* Ir3Ga [I4/mcm]: DFT-LDA density of states N(E) averaged over approximately E_F ± 0.2 eV 0.860 states/eV per atom
* Cu2CdGeSeTe3 [Cm], -1.5% biaxial strain in the (001) plane: SG4 density of states N(E) averaged over approximately E_F ± 0.2 eV 0.050 states/eV per atom, elastic strain energy 2.356 meV per atom, average in-plane normal stress (+ tensile, − compressive) -0.921 GPa
* HfCu2Al [#194]: DFT-LDA density of states N(E) averaged over approximately E_F ± 0.2 eV 0.339 states/eV per atom
* Mg2ScCu3 [#123]: HSE density of states N(E) averaged over approximately E_F ± 0.2 eV 0.332 states/eV per atom
* Cs3ZnF6 [#2]: r²SCAN density of states N(E) averaged over approximately E_F ± 0.2 eV 0.747 states/eV per atom
* IrCoGeSi [#31], on the lattice of IrPdGeSi: r2SCAN+rVV10 density of states N(E) averaged over approximately E_F ± 0.2 eV 0.738 states/eV per atom
* MoFe2ScN [#123]: DFT-LDA (remark: not the ground state) density of states N(E) averaged over approximately E_F ± 0.2 eV 0.958 states/eV per atom, spin polarization P close to the Fermi level -60.88 %, maximum site-projected spin moment 1.821 μB
* V3Pb [#223], on the lattice of V3Pt: HISS density of states N(E) averaged over approximately E_F ± 0.2 eV 0.581 states/eV per atom
* NbPt2 [#71], +1.6% biaxial strain in the (001) plane: HSE density of states N(E) averaged over approximately E_F ± 0.2 eV 0.458 states/eV per atom, mean magnitude of the group velocity on the Fermi surface 7.395 10⁵ m/s, elastic strain energy 12.23 meV per atom, average in-plane normal stress (+ tensile, − compressive) 7.614 GPa
* Pd3Se2 [R32]: HSE density of states N(E) averaged over approximately E_F ± 0.2 eV 0.305 states/eV per atom
* WP4 [#12]: HSE density of states N(E) averaged over approximately E_F ± 0.2 eV 0.229 states/eV per atom
* SrZnInGe2 [Imm2]: r²SCAN density of states N(E) averaged over approximately E_F ± 0.2 eV 0.256 states/eV per atom, ħω_p (directional average) 5.120 eV, ⟨ρλ⟩ (orientational average) 19.52 10⁻¹⁶ Ω m²
* YPd4CuGa2 [P4/mmm]: AM05 density of states N(E) averaged over approximately E_F ± 0.2 eV 0.538 states/eV per atom
* YPdMgGe2 [#119]: r²SCAN density of states N(E) averaged over approximately E_F ± 0.2 eV 0.212 states/eV per atom
* Ir2CoNi [#12], +1.5% uniaxial strain along [100]: N12 density of states N(E) averaged over approximately E_F ± 0.2 eV 1.489 states/eV per atom, mean magnitude of the group velocity on the Fermi surface 3.023 10⁵ m/s, spin polarization P close to the Fermi level -10.48 %, maximum site-projected spin moment 1.374 μB, elastic strain energy 3.282 meV per atom, uniaxial stress (tension positive) 5.769 GPa
* Y5RuAl4 [P4/mmm], on the lattice of Sc5RuAl4: AM05 density of states N(E) averaged over approximately E_F ± 0.2 eV 0.280 states/eV per atom